compound; space group; system; method; remark; E_vac − E_CBM [eV]; observed
1T-Li2NiO2; -; (0001) surface, 9.9 Å film; DFT-r2SCAN; -; 0.83; -
TaO2I; Cmcm; sheet, 2 layers; DFT (LDA); -; 5.15; -
Rb2AgBiCl6; I4/m; (100) surface, 14.6 Å film; r2SCAN+D3(BJ)-ATM; -; 3.70; -
KTlSe3; Cmc21; (110) surface, 12.0 Å film; HISS+SOC; -; 3.56; -
HfSn2S2Se4; C2/m; sheet, 2 layers; rVV10; -; 5.82; -
Sr3V2O8; C2, #5; (100) surface, 8.7 Å film; DFT-PBEsol; -; 2.76; -
InGa2As2Sb; Imm2, #44; (100) surface, 8.4 Å film; DFT-PBEsol; -; 3.93; -
SrTcO3; C2/m, #12; (110) surface, 10.4 Å film; r2SCAN+rVV10; -; 3.03; -
CaBiS2Br; C2/m; (110) surface, 7.7 Å film; DFT-HSE06; -; 3.63; -
Ge3Si2C; P3m1, #156; (11-20) surface, 9.2 Å film; r2SCAN+rVV10; -; 4.61; -
WTiO4; P21212, #18; (100) surface, 9.3 Å film; HISS; doubtful: this k-mesh is coarse for a metal; 5.31; -
InBr2; Pnna, #52; (001) surface, 15.5 Å film; DFT-HSE06; -; 3.59; -
SrTeO4; P2/c, #13; (001) surface, 10.6 Å film; HISS+SOC; -; 3.09; -
ordered In0.5Al0.5Bi; I-42d, #122; (110) surface, 9.3 Å film; DFT-HSE06; -; 3.60; -
ordered Sn0.25Ge0.75; C2, #5; (100) surface, 16.7 Å film, hydrogen-capped; DFT (LDA); -; 4.04; -
hexagonal La2O3; P-3m1, #164; (10-11) surface, 8.9 Å film; DFT-HSE06; -; 0.85; La2O3 (P-3m1): electron affinity = 1.9 eV